First-principles data

Formula & Space group & Case & Theory & Remark & Result \\
\hline
clean W(110) & - & MoOCl4 adsorbed on a full inhibitor layer of acetic acid (bound by AcOH → C2H3O2* + ½ H2; 7.4 per nm²), 1.48 nm² periodic slab model & r2SCAN+rVV10 & the adsorbed precursor is ionized, so this holds only at about one per cell & closest approach of the molecule's Mo to any inhibitor C atom 3.41 Å; vertical position of the precursor's Mo atom relative to the topmost non-hydrogen atom of the unperturbed layer, positive above 3.3 Å; net Bader charge of the adsorbed molecule -0.89 e \\
reaction NH3* → NH2* + H* on Ru(0001) precovered with 1.3 dmpd per nm² & - & 1.59 nm² cell, dmpd: 2,4-dimethylpentadienyl & r2SCAN+rVV10//rev-vdW-DF2 & the same calculation in rev-vdW-DF2 missed its lab check on clean surfaces' barriers & forward activation barrier from the adsorbed reactant 1.13 eV; activation energy of the reverse reaction from the separately adsorbed products 1.52 eV \\
the reaction SiI* → I* + Si* on Si-terminated IrSi(011) (axes b < a < c) & - & - & rev-vdW-DF2 & not checked against measurements; an adsorbate has partly split & reaction energy with each species adsorbed separately -0.17 eV \\
NH₂/H-terminated Si(100)-(2×1) (one of each per dimer, all NH₂ on the same side of the dimer row) & - & reaction N-H* + Si2Cl6 → N-Si(SiCl3)Cl2* + HCl (first ligand exchange; SiCl3 = trichlorosilyl), computational cell spanning 1.18 nm^2 & r2SCAN+rVV10 & this method missed its lab check on barriers & activation energy from the adsorbed state 0.24 eV; transition state energy E_TS referenced to the non-interacting reactants -0.42 eV; activation barrier for the reverse reaction, starting from the adsorbed products 0.61 eV; overall energy barrier including desorption (largest rise from any state to a subsequent one) 0.80 eV \\
amorphous In-Ga-Zn oxide (In:Ga:Zn = 1:1:2) & - & In atom (bonded to 5 O; 3.63 Å from the defect) at interstitial H (charge -1; as a hydroxyl; nearest metals Ga at 2.5 Å, Zn at 2.8 Å, In at 2.9 Å, Ga at 3.0 Å and Zn at 3.3 Å) & LAK on r2SCAN geometries & such values missed their lab check, which had only other elements; a learned potential made the glass; metals trap two of the electrons, and in HSE06 such forms are almost never as stable as charge +1; includes a lasting rearrangement of the glass & C_Q (e²qQ/h) of ¹¹⁵In 364 MHz \\
surface step Zn(C₂H₅)(acac)* → Zn(C₂H₅)* + acac* on the Ni(111) surface & - & acac: acetylacetonate & r2SCAN+rVV10//rev-vdW-DF2 & this method puts whole depositions too far uphill & reaction energy with each species adsorbed separately -0.14 eV \\
α-quartz SiO2 & P3221 & interstitial Au, net spin 1 μB at charge +2 and 0 μB at charge +1 & DD-r2SCAN & such values missed their lab check & emission FWHM at 0 K for electron capture in charge state +2 0.62 eV; photoluminescence linewidth at 0 K for recombination of a valence-band hole with the defect in charge state +1 0.57 eV \\
exchange reaction CuCl(g) + AlH₃(g) → CuH(g) + AlH₂Cl(g) & - & - & PW6B95-D3(BJ)//ωB97X-D3(BJ) & not checked against measurements & reaction enthalpy ΔH_r (298 K) -44.3 kJ/mol \\
zinc-blende indium monoarsenide & - & Mg at the In position (Mg_In) & HSE06 + a hydrogenic model with r2SCAN's band mass & spin-orbit coupling matters here, and is left out; this method missed its lab check & (0/-) thermodynamic transition level above the valence band edge 0.02 eV; (0/-) thermodynamic transition level below the conduction band edge 0.40 eV \\
amorphous InGaZnO₄ with a low mass density of 5.24 g cm⁻³ & - & Ga atom (bonded to 4 O; 3.34 Å from the defect) at interstitial H (charge -1; as a hydroxyl; nearest metals Zn at 2.4 Å, In at 2.6 Å, In at 3.0 Å, Ga at 3.2 Å and Ga at 3.2 Å) & LAK on r2SCAN geometries & such values missed their lab check; a learned potential made the glass; metals trap two of the electrons, and in HSE06 such forms are almost never as stable as charge +1; includes a lasting rearrangement of the glass; the sign means little, as η is near 1 & gallium-71 quadrupolar coupling C_Q 14.9 MHz \\
the gas-phase dissociation SiF2Cl2⁺ → SiF2Cl + Cl⁺ & - & - & ωB97M-V//ωB97X-D3(BJ) & not checked against measurements & energy of dissociation at 0 K 6.04 eV \\
the gas-phase ion-pair formation e⁻ + AsH2(OSiMe3) → AsH(OSiMe3)⁺ + H⁻ + e⁻ & - & - & CCSD(T)//ωB97X-D3(BJ) & not checked against measurements & minimum energy thermochemically required for the reaction at 0 K 9.84 eV \\
hydroxylated α-Al2O3(0001), with 15.3 bridging OH per nm² & - & gain peak (mostly the O-H stretch of OH bonded to two Al) in the infrared difference spectrum (after less before, reacting groups only, field normal to the surface, 20 cm-1 line width) of the step O-H* + HfI4 → O-HfI3* + HI, 1.4 nm² cell & r2SCAN+rVV10 & not checked against measurements; the product may have lower forms & gain in integrated IR intensity per cell, taken as that of one line of matching height 130 km/mol \\
amorphous indium gallium zinc oxide with an atomic ratio of In:Ga:Zn = 1:3:2 & - & Ga atom (bonded to 5 O at 1.90 to 2.05 Å), undefected host, quenched structure no. 1 & LAK on r2SCAN geometries & such values missed their lab check; a learned potential made the glass & gallium-71 quadrupolar coupling C_Q 18.5 MHz \\
the product complex of the gas-phase ligand exchange Rh(acac)3 + AlH3 → RhH(acac)2 + AlH2(acac) & - & singlet; acac: acetylacetonate & ωB97X-D3(BJ) & - & S − S(separated reactants) at 298 K and 1 bar -131.8 J/(mol K); Hirshfeld charge of the first reactant fragment -0.01 e \\
bare AlN(10-10) & - & C atom (in CH3Ga; bonded to 3 H and Ga) of reacted GaMe3 (split into CH3Ga (on Al and N) and 2 × CH3 (on Al)), coverage 1.08 per nm² & r2SCAN ΔSCF on r2SCAN+rVV10 geometries & not checked against measurements; other products may be lower & C 1s core-electron binding energy shift (ΔCEBE) from C attached to 3 H and one Ga in gaseous Me3Ga -0.07 eV; initial-state part of the C 1s shift (relative to C bonded to 3 H and Ga in gaseous GaMe3) 1.24 eV; final-state (screening) part of the C 1s shift (relative to C bonded to 3 H and Ga in gaseous GaMe3) -1.31 eV \\
P42/nmc-phase HfO₂ (tetragonal) & - & -2% biaxial strain relative to the polar phase's (001) plane, lowest-energy orientation for this phase & LDA & not checked against measurements & shortest edge length of the pseudo-cubic unit cell 4.878 Å; intermediate axis length of the pseudocubic unit cell 5.079 Å; longest pseudocubic lattice constant 5.122 Å \\
SiOC(CF₃)(CHC(CF₃)(O)) on Rh(111) & - & - & rev-vdW-DF2 & - & Bader charge on the adsorbate (net) 0.08 e; work function change upon adsorption at one adsorbate per 1.57 nm² 0.19 eV; harmonic ν_max of the adsorbate 3048 cm^-1 \\
SiOₓ (amorphous, x = 1.75, cell formula Si₄₀O₇₀) & - & reaction Si-O + NH3 → Si-NH2 + H-O of one molecule with one Si-O bond, for one 1.63 Å Si–O bond chosen for its low-energy transition state, attacked Si coordinated by 4 O, leaving O by 2 Si, Si–O–Si angle 140° & r2SCAN+rVV10 & the glass is a bond-switching model & zero-point energy correction to the pre-reaction complex energy (relative to the free gas and the empty glass) 0.13 eV; ZPE of the transition state minus that of the free gas and the empty glass 0.00 eV; ΔZPE of reaction (vs. free molecule + bare glass) 0.06 eV \\
single Ag atom adsorbed on Mo(110) & - & - & RPBE & the same calculation in r2SCAN+rVV10 missed its lab check on metal adatoms & atomic adsorption energy with respect to the isolated atom (negative means binding) -2.242 eV \\
Si₃Ge (P-4m2) containing 1.5×10²¹ Te atoms/cm³ in place of 4.17% of the Si atoms & - & ordered alloy, periodic array of neutral dopants, site beside 2 Si and 2 Ge, at the undoped r2SCAN lattice, site symmetry mm2, no spin-orbit coupling & TASK on r2SCAN geometries & the same calculation in HSE06 missed its lab check; another form is close in energy, and other methods may prefer it & computed E_g(charged) − E_g(neutral) for the undoped host with as many extra electrons in jellium -0.074 eV \\
the product complex of the gas-phase abstraction WH2Cp2 + Cl → WHCp2 + HCl & - & doublet & ωB97X-D3(BJ) & - & S − S(separated reactants) at 298 K and 1 bar -94.0 J/(mol K); Hirshfeld charge of the first reactant fragment 0.20 e; N_α − N_β on the first reactant fragment 1.00 \\
the gas-phase oxidative addition Ru(CO)4 + CH4 → RuH(CH3)(CO)4 & - & - & ωB97X-D3(BJ) & - & Ru partial charge in the first reactant (Hirshfeld scheme) 0.13 e; C–H bond length (reacting bond, second reactant) 1.10 Å; C-H Mayer BO (reacting bond, reactant 2) 1.00; Hirshfeld partial charge on the C atom of the second reactant -0.17 e \\
gaseous GaH2(NHtBu) & - & name: (tert-butylamido)dihydridogallium & ωB97M-V without VV10//ωB97X-D3(BJ) & - & total dipole moment 0.98 D \\